Simulation summary

crystal  case  functional  remark  result
gaseous Ru(allyl)(CO)3  name: (allyl)tricarbonylruthenium  ωB97M-V//ωB97X-D3(BJ)  -  contribution of ruthenium 4d atomic orbitals to the molecular orbital that loses an electron on vertical ionization 46 %; contribution of carbon 2p atomic orbitals to the molecular orbital that loses an electron on vertical ionization 24 %; contribution of carbon 2s atomic orbitals to the molecular orbital that loses an electron on vertical ionization 14 %; contribution of oxygen 2p atomic orbitals to the molecular orbital that loses an electron on vertical ionization 7 %; share of the vertical-ionization hole orbital not accounted for by the isolated atoms' occupied shells 7 %; root-mean-square radius of the orbital emptied on vertical ionisation 1.7 Å
gaseous RuH3  name: ruthenium trihydride  ωB97M-V//ωB97X-D3(BJ)  -  contribution of ruthenium 4d atomic orbitals to the molecular orbital that loses an electron on vertical ionization 100 %; root-mean-square radius of the orbital emptied on vertical ionisation 1.0 Å
gaseous RuCpCl(CO)  name: carbonylchloro(cyclopentadienyl)ruthenium  ωB97M-V//ωB97X-D3(BJ)  -  contribution of ruthenium 4d atomic orbitals to the molecular orbital that loses an electron on vertical ionization 61 %; contribution of chlorine 3p atomic orbitals to the molecular orbital that loses an electron on vertical ionization 18 %; contribution of carbon 2p atomic orbitals to the molecular orbital that loses an electron on vertical ionization 11 %; root-mean-square radius of the orbital emptied on vertical ionisation 1.7 Å
gaseous Ru(CO)4(NH3)  name: amminetetracarbonylruthenium  ωB97M-V//ωB97X-D3(BJ)  -  contribution of ruthenium 4d atomic orbitals to the molecular orbital that loses an electron on vertical ionization 51 %; contribution of carbon 2p atomic orbitals to the molecular orbital that loses an electron on vertical ionization 20 %; contribution of oxygen 2p atomic orbitals to the molecular orbital that loses an electron on vertical ionization 15 %; contribution of carbon 2s atomic orbitals to the molecular orbital that loses an electron on vertical ionization 10 %; share of the vertical-ionization hole orbital not accounted for by the isolated atoms' occupied shells 4 %; root-mean-square radius of the orbital emptied on vertical ionisation 1.8 Å
gaseous RuF2(CO)2  name: dicarbonyldifluororuthenium  ωB97M-V//ωB97X-D3(BJ)  a ground state's spin is unsure  contribution of ruthenium 4d atomic orbitals to the molecular orbital that loses an electron on vertical ionization 50 %; contribution of fluorine 2p atomic orbitals to the molecular orbital that loses an electron on vertical ionization 31 %; contribution of oxygen 2p atomic orbitals to the molecular orbital that loses an electron on vertical ionization 10 %; contribution of carbon 2p atomic orbitals to the molecular orbital that loses an electron on vertical ionization 6 %; root-mean-square radius of the orbital emptied on vertical ionisation 1.7 Å
gaseous RuCl  name: ruthenium monochloride  ωB97M-V//ωB97X-D3(BJ)  -  contribution of ruthenium 4d atomic orbitals to the molecular orbital that loses an electron on vertical ionization 90 %; contribution of chlorine 3p atomic orbitals to the molecular orbital that loses an electron on vertical ionization 9 %; root-mean-square radius of the orbital emptied on vertical ionisation 1.2 Å
gaseous Ru(CO)3(PH3)  name: tricarbonyl(phosphine)ruthenium  ωB97M-V//ωB97X-D3(BJ)  -  contribution of ruthenium 4d atomic orbitals to the molecular orbital that loses an electron on vertical ionization 77 %; contribution of ruthenium 5s atomic orbitals to the molecular orbital that loses an electron on vertical ionization 8 %; contribution of carbon 2p atomic orbitals to the molecular orbital that loses an electron on vertical ionization 7 %; contribution of oxygen 2p atomic orbitals to the molecular orbital that loses an electron on vertical ionization 6 %; root-mean-square radius of the orbital emptied on vertical ionisation 1.4 Å
gaseous Ru(chd)  name: (1,3-cyclohexadiene)ruthenium  ωB97M-V//ωB97X-D3(BJ)  -  contribution of ruthenium 4d atomic orbitals to the molecular orbital that loses an electron on vertical ionization 93 %; root-mean-square radius of the orbital emptied on vertical ionisation 1.2 Å
gaseous RuCl3(OH)  name: trichloro(hydroxo)ruthenium  ωB97M-V//ωB97X-D3(BJ)  -  contribution of ruthenium 4d atomic orbitals to the molecular orbital that loses an electron on vertical ionization 58 %; contribution of chlorine 3p atomic orbitals to the molecular orbital that loses an electron on vertical ionization 38 %; root-mean-square radius of the orbital emptied on vertical ionisation 1.7 Å
gaseous RuMe3  name: trimethylruthenium  ωB97M-V//ωB97X-D3(BJ)  -  contribution of ruthenium 4d atomic orbitals to the molecular orbital that loses an electron on vertical ionization 91 %; contribution of hydrogen 1s atomic orbitals to the molecular orbital that loses an electron on vertical ionization 7 %; root-mean-square radius of the orbital emptied on vertical ionisation 1.3 Å
gaseous RuF2(CO)4  name: tetracarbonyldifluororuthenium  ωB97M-V//ωB97X-D3(BJ)  -  contribution of ruthenium 4d atomic orbitals to the molecular orbital that loses an electron on vertical ionization 52 %; contribution of fluorine 2p atomic orbitals to the molecular orbital that loses an electron on vertical ionization 34 %; contribution of oxygen 2p atomic orbitals to the molecular orbital that loses an electron on vertical ionization 7 %; root-mean-square radius of the orbital emptied on vertical ionisation 1.7 Å
gaseous Ru(dmpd)2  name: bis(2,4-dimethylpentadienyl)ruthenium  ωB97M-V//ωB97X-D3(BJ)  -  contribution of ruthenium 4d atomic orbitals to the molecular orbital that loses an electron on vertical ionization 82 %; contribution of carbon 2p atomic orbitals to the molecular orbital that loses an electron on vertical ionization 11 %; root-mean-square radius of the orbital emptied on vertical ionisation 1.4 Å